First-principles data

- gaseous Si3Cl8, name: octachlorotrisilane: ωB97X-D3(BJ) shortest silicon–chlorine bond length 2.029 Å, r_max(Si–Cl) 2.039 Å, r(Si–Si) 2.313 Å